Simulation summary

PBEsol predicts that Al1 Co2 Ta1 (#225) ((110)-plane biaxial strain: -2%) has a m_L (most magnetic element) of 0.050 μB and a direction-averaged in-plane stress σ_ip (positive for tension) of -8.917 GPa.
rVV10+SOC gives SiMnSe4 (C2/m) (-1% biaxial strain in the (100) plane) a magnetic moment per atom of 0.47 μB per atom.
PBEsol gives Co1 V1 (#221) a lattice parameter a of 2.857 Å, a D_calc of 7.825 g cm⁻³, an average nearest-neighbor distance of 2.474 Å, a shortest V–neighbor distance in the first coordination shell of 2.474 Å and a longest V bond length in the first coordination shell of 2.474 Å.
LDA gives Ru1 W2 (#139) a volume per atom of 14.9 Å3/atom.
r2SCAN gives Cu1 O2 Tl1 (#194) ((0001)-plane biaxial strain: +3%) (remark: doubtful: the average over energy may be far from the value at the Fermi level itself, and can even change the other way) a density of electronic states g(E) within roughly 0.2 eV on either side of the Fermi level of 0.659 states/eV per atom.
PBEsol gives ordered In0.5Ga0.5P0.75As0.25 (#6) ((001)-plane biaxial strain: -0.75%) a calculated smallest direct gap of 0.258 eV.
r²SCAN+D3(BJ) gives C14H16N2O6 (#2) (at a pressure of 4 GPa) a calculated E_gap of 1.70 eV.
PBEsol gives S6 Ta3 W1 (#146) (+0.8% uniaxial strain parallel to [11-20]) a density of electronic states g(E) within roughly 0.2 eV on either side of the Fermi level of 0.523 states/eV per atom, a strain energy of 0.296 meV/atom and a uniaxial stress σ (positive in tension) of 0.652 GPa.
LDA predicts that Al4 C1 Cl6 O1 (#160) (remark: doubtful: it includes the strain energy of another functional's geometry) has an E_form of -0.98 eV/atom.
r²SCAN+rVV10 gives Ga2 V1 (#180) a calculated E_gap of 0.00 eV.
PBEsol predicts that Sc3TaCo4 (P4/mmm) has a volume per atom of 14.5 Å3/atom.
r2SCAN predicts that MnCu14Sn (P4/mmm) has a volume per atom of 12.3 Å3/atom.
LDA gives Mg3 O8 Si2 Sn1 (#12) (remark: doubtful: it includes the strain energy of another functional's geometry) an E_form of -2.76 eV/atom.
HSE06 predicts that Cu2 Ge1 Mg1 Te4 (#42) has a calculated E_gap of 0.88 eV.
r2SCAN predicts that RbNbO3 (P4mm) has a calculated E_gap of 2.08 eV.
r2SCAN predicts that Sc3Rh4Zn (R-3m) has a volume per atom of 15.7 Å3/atom.
HSE06 gives CrPb4S2Te3 (I4mm) a largest on-site spin moment of 3.799 μB.
PBEsol gives IrCuO4 (I41md) a stiffness matrix element C33 of 352.0 GPa, a stiffness matrix element C44 of 51.06 GPa, a Poisson's ratio ν_H in the Hill approximation of 0.362, a polycrystalline longitudinal sound velocity of 5.828 km s⁻¹, a transverse wave speed c_T in a polycrystalline solid of 2.708 km s⁻¹ and a Debye temperature from elastic wave velocities of 420.0 K.
MACE-MPA-0 (machine-learned potential) predicts that PuIr3B2 (P6/mmm) has a K_0 of 277 GPa.
OFR2 gives Cl6 In1 Pb1 Sc1 (#149) (+1.5% uniaxial strain parallel to [0001]) a volume per atom of 30.4 Å3/atom.
PET-OMat-S (machine-learned potential) predicts that Ba1 Ca2 F1 Ga1 O4 (#140) (-3% biaxial (001) strain at constant perpendicular cell length) has a strain energy of 18.94 meV/atom and a direction-averaged in-plane stress σ_ip (positive for tension) of -7.668 GPa.
PBEsol gives Ag1 Al3 Pr1 (#107) a volume per atom of 20.0 Å3/atom.
LDA gives ordered Ge0.5Sn0.25Si0.25O2 (#47) (remark: doubtful: it includes the strain energy of another functional's geometry) an E_form of -2.25 eV/atom.
PET-OMat-S (machine-learned potential) gives Ag3 Mg1 Ni3 Sc5 (#44) a volume per atom of 17.9 Å3/atom.
HSE06 predicts that antifluorite Rb2O (#225) has a calculated smallest direct gap of 3.296 eV.
r²SCAN+D3(BJ)-ATM gives laitakarite (Bi4Se3) (-1.2% uniaxial strain parallel to [11-20]) a strain energy of 0.748 meV/atom and a uniaxial stress σ (positive in tension) of -0.597 GPa.
PET-OMat-S (machine-learned potential) gives ordered Co2AlSi1.5Ge0.5 (#8) (at a pressure of 15 GPa) a volume per atom of 11.8 Å3/atom.
r2SCAN gives Au5 Co4 (#139) (remark: doubtful) a spin polarization near E_F of -63.93 %.
AM05 predicts that ordered Mg0.25Hg0.5Zn0.25Te (#25) has a conduction-band effective mass of 0.06 mₑ.
r2SCAN predicts that hexagonal Ni2In has an E_form of -0.02 eV/atom.
HSE06 predicts that As1 Ga1 S1 Zn1 (#160) ((0001)-plane biaxial strain: +1.6%) has a lattice parameter a of 4.004 Å, a c of 19.10 Å, a D_calc of 4.548 g cm⁻³, an average nearest-neighbor distance of 2.396 Å, a shortest As–neighbor distance in the first coordination shell of 2.442 Å and a longest As bond length in the first coordination shell of 2.450 Å.
MACE-MPA-0 (machine-learned potential) gives Pd1 Ru6 Sn4 (#156) (at a pressure of 9 GPa) a volume per atom of 16.3 Å3/atom.